[DFT (r2SCAN)] SrAu2SiTe3Se (space group P1): bulk modulus B = 23 GPa